Calculated properties

Within r2SCAN on r2SCAN+rVV10 geometries, a surface Ge atom (bonded to 3 Ge, and to Hf of the adsorbate; 0.2 Å above the adsorbate-free surface's top heavy atom) beside the adsorbed product of the step Ge-H* + Hf(NEtMe)4 → Ge-Hf(NEtMe)3* + HNEtMe on dimerized Ge(100) (2×1) with a monolayer of H, one on each dimer atom (at a coverage of 0.78/nm²) (remark: the product may have lower forms) is found to have a Bader effective charge of germanium in the ground state of -0.33 e and a Q_Bader of Ge (final state, incl. core-hole charge) of -0.57 e.